Calculated properties

cubic Y2O3 (No. 206), Ca at the Y position paired with Ca at the Y position (Ca_Y–Ca_Y), charge -1, spin 1/2, on the Y site with 6 O at a mean 2.28 Å and the Y site with 6 O at a mean 2.28 Å, about C1 symmetry, nucleus: Y with 6 O at 2.23 to 2.32 Å, 2.32 Å from the atom with the most spin / HSE06 (remark: this charge is never the stable one; the isotropic part lacks core polarization) / principal ⁸⁹Y hyperfine value (smallest in size): 6.95 MHz / principal ⁸⁹Y hyperfine value (middle in size): 7.33 MHz / principal ⁸⁹Y hyperfine value (largest in size): 7.46 MHz